{"formula": "a-Y–O (40 at.% Y and 60 at.% O)", "case": "point defect Si_Y, ⟨…⟩ over sites", "xc": "HSE06 hybrid DFT", "remark": "this method failed its lab check; a learned potential made the glass", "E(+1/-1) - E_VBM [eV]": 4.23, "E_CBM - E(+1/-1) [eV]": 1.01}
{"formula": "amorphous silicon-nitrogen (42.9 at.% Si and 57.1 at.% N)", "case": "point defect Be_Si, ⟨…⟩ over sites", "xc": "HSE06 hybrid DFT", "remark": "this method failed its lab check in oxides; a learned potential made the glass", "E(0/-1) - E_VBM [eV]": 1.31, "E_CBM - E(0/-1) [eV]": 2.90, "E(-1/-2) - E_VBM [eV]": 1.13, "E_CBM - E(-1/-2) [eV]": 3.08, "E(0/-2) - E_VBM [eV]": 1.22, "E_CBM - E(0/-2) [eV]": 2.99}
{"formula": "a-Si–N–O (40 at.% Si, 40 at.% N and 20 at.% O)", "case": "point defect O_i, ⟨…⟩ over sites", "xc": "r2SCAN meta-GGA", "remark": "the same calculation in HSE06 failed its lab check in oxides; a learned potential made the glass", "E(+1/0) - E_VBM [eV]": 0.07, "E(0/-1) - E_VBM [eV]": 1.04, "E(-1/-2) - E_VBM [eV]": 1.09, "E(0/-2) - E_VBM [eV]": 1.06}
{"formula": "a-Ta–O (28.6 at.% Ta and 71.4 at.% O)", "case": "vanadium-for-Ta substitution, ⟨…⟩ over sites", "xc": "HSE06 hybrid DFT", "remark": "this method failed its lab check; a learned potential made the glass", "E(+1/0) - E_VBM [eV]": 0.79, "E_CBM - E(+1/0) [eV]": 4.10, "E(0/-1) - E_VBM [eV]": 2.48, "E_CBM - E(0/-1) [eV]": 2.40, "E(-1/-2) - E_VBM [eV]": 3.29, "E_CBM - E(-1/-2) [eV]": 1.60}
{"formula": "a-Al–O (40 at.% Al and 60 at.% O)", "case": "electrons trapped by the film itself, ⟨…⟩ over sites", "xc": "HSE06 hybrid DFT", "remark": "this method failed its lab check; a learned potential made the glass; often metastable", "E(0/-1) - E_VBM [eV]": 5.77, "E_CBM - E(0/-1) [eV]": -0.30}
{"formula": "a-Ti–O (33.3 at.% Ti and 66.7 at.% O)", "case": "point defect As_Ti, ⟨…⟩ over sites", "xc": "r2SCAN meta-GGA", "remark": "the same calculation in HSE06 failed its lab check; a learned potential made the glass", "E(+1/0) - E_VBM [eV]": 2.78, "E(0/-1) - E_VBM [eV]": 1.75, "E(+1/-1) - E_VBM [eV]": 2.26}
{"formula": "a-In–Ga–Zn–O (14.3 at.% In, 14.3 at.% Ga, 14.3 at.% Zn and 57.1 at.% O)", "case": "point defect Ni_In, ⟨…⟩ over sites", "xc": "r2SCAN meta-GGA", "remark": "the same calculation in HSE06 failed its lab check; a learned potential made the glass", "E(+1/0) - E_VBM [eV]": 0.14, "E(0/-1) - E_VBM [eV]": 0.95}
{"formula": "amorphous La2O3", "case": "Ca on La's site, mean over sites", "xc": "r2SCAN meta-GGA", "remark": "the same calculation in HSE06 failed its lab check; a learned potential made the glass", "E(0/-1) - E_VBM [eV]": 0.14}